First-principles data

tetragonal La2IrRhB2N2 (space group P-4m2, No. 115), (001) surface, film thickness 15.0 Å by rev-vdW-DF2 → near-Fermi-level density of states (DOS, window half-width ≈ 0.2 eV) 0.256 states/eV per atom
tetragonal Ti4RuAg (space group P4/mmm, No. 123), (110) surface, film thickness 4.2 Å by hybrid DFT (HSE06) → near-Fermi-level density of states (DOS, window half-width ≈ 0.2 eV) 0.623 states/eV per atom
Au3Ag6In2, (001) film, about 10 Å thick (on the ordered crystal's own axes), with Bi for the outermost Ag by mBEEF (remark: doubtful) → near-Fermi-level density of states (DOS, window half-width ≈ 0.2 eV) 0.281 states/eV per atom
CaScCu2Ge2 (space group P-3m1) by r2SCAN+SOC → near-Fermi-level density of states (DOS, window half-width ≈ 0.2 eV) 0.397 states/eV per atom
tetragonal TaMo8 (space group I4/mmm, No. 139), (110) surface, film thickness 20.0 Å by HISS → near-Fermi-level density of states (DOS, window half-width ≈ 0.2 eV) 0.483 states/eV per atom
rhombohedral W7Ni6 (space group R-3m, No. 166), (10-11) surface, film thickness 8.1 Å by DFT-PBEsol → near-Fermi-level density of states (DOS, window half-width ≈ 0.2 eV) 1.042 states/eV per atom
tetragonal LaSc2Ni (space group P4/mmm, No. 123) by DFT-PBEsol → near-Fermi-level density of states (DOS, window half-width ≈ 0.2 eV) 1.132 states/eV per atom, average Fermi velocity 3.132 10⁵ m/s, Voigt–Reuss–Hill shear modulus 30.19 GPa, E_VRH 77.54 GPa, single-crystal elastic constant C11 113.3 GPa, single-crystal elastic constant C12 42.57 GPa
tetragonal Ni3B (space group I-4, No. 82), (110) surface, film thickness 11.8 Å by DFT (r2SCAN) → near-Fermi-level density of states (DOS, window half-width ≈ 0.2 eV) 0.756 states/eV per atom
orthorhombic Sr2Ga3 (space group Cmcm, No. 63), (001) surface, film thickness 6.5 Å by hybrid DFT (HSE06) → near-Fermi-level density of states (DOS, window half-width ≈ 0.2 eV) 0.468 states/eV per atom
trigonal Ru5RhPt2 (space group P3m1, No. 156) by MS0 → near-Fermi-level density of states (DOS, window half-width ≈ 0.2 eV) 0.976 states/eV per atom
monoclinic VMoO5 (space group Cm, No. 8) by DFT (r2SCAN) → near-Fermi-level density of states (DOS, window half-width ≈ 0.2 eV) 0.172 states/eV per atom
cubic MnIr3 (space group Pm-3m, No. 221), (111) surface, film thickness 8.7 Å by WC → near-Fermi-level density of states (DOS, window half-width ≈ 0.2 eV) 1.212 states/eV per atom, spin polarization P close to the Fermi level 13.31 %, largest on-site spin moment 3.369 μB
tetragonal AgIn5 (space group P4/mmm, No. 123), (110) surface, film thickness 4.6 Å by DFT (r2SCAN) → near-Fermi-level density of states (DOS, window half-width ≈ 0.2 eV) 0.564 states/eV per atom
monoclinic ordered Ta0.5Nb0.5NiAl2 (space group Cm, No. 8), (010) surface, film thickness 9.4 Å by rev-vdW-DF2 → near-Fermi-level density of states (DOS, window half-width ≈ 0.2 eV) 0.750 states/eV per atom
hexagonal Sc3CoGa3Sn2 (space group P-62m, No. 189), (10-10) surface, film thickness 18.0 Å by r2SCAN-L → near-Fermi-level density of states (DOS, window half-width ≈ 0.2 eV) 0.357 states/eV per atom
hexagonal NbRuGe (space group P-6m2, No. 187) by DFT-PBEsol → near-Fermi-level density of states (DOS, window half-width ≈ 0.2 eV) 0.497 states/eV per atom, average Fermi velocity 5.713 10⁵ m/s, Voigt–Reuss–Hill shear modulus 93.29 GPa, E_VRH 246.2 GPa, single-crystal elastic constant C11 410.4 GPa, single-crystal elastic constant C12 228.2 GPa